Calculated properties

Calculations on Ru thermal ALD on Ru(10-15) with Ru(DMBD)(CO)₃ as the precursor and O₃ as the co-reactant (doses: 10 Pa for 2 s then 100 Pa for 10 s, with 5 s purges, dmbd: 2,3-dimethylbutadiene) with a mean-field microkinetic model on rev-vdW-DF2 (worse than guessing on published processes) (remark: this model missed its lab check; every site acts as a step edge in the model; the precursor already loosens a ligand as it lands; the model has no sink for the precursor's carbon, so any that stays limits growth; no sign that the precursor is stable; saturation is unsure, as dense layers rebuild the surface; rests on which adsorbates are assumed to crowd each other; the precursor may go on decomposing, so the real window may end far lower; the film may be impure; the window has gaps) yield an upper bound of the ALD temperature window, 50–400 °C scan of 400 °C.